DFT results

Task: estimate the DD-PBE0 + transition-state theory with r²SCAN prefactors result for interstitial H in amorphous In-Ga-Zn oxide (In:Ga:Zn = 1:4:1) (174-atom sample no. 6) (remark: a learned potential made the glass; the activation energy is too high, to judge by measurements).
Answer: log D (base 10, D in cm²/s) for the +1 charge state at 100 °C -21.2, log D (base 10, D in cm²/s) for the +1 charge state at 200 °C -16.9, log D (base 10, D in cm²/s) for the +1 charge state at 300 °C -14.1 and log D (base 10, D in cm²/s) for the +1 charge state at 400 °C -12.1